Calculated properties

crystal & space group & theory & result \\
\hline
Ga$_{2}$NP & No. 156 & PBE & mass density 4.744 g/cm^3; mean nearest-neighbour distance 2.089 angstrom; lattice parameter a 3.554 angstrom; c lattice constant 5.902 angstrom; average distance from the Ga site to the atoms in its nearest-neighbour shell 2.089 angstrom \\
PdCd$_{2}$ & No. 140 & PBEsol & mass density 9.541 g/cm^3; mean nearest-neighbour distance 2.759 angstrom; lattice parameter a 6.391 angstrom; c lattice constant 5.646 angstrom; mean distance between the cadmium site and the 15 closest atoms 3.209 angstrom \\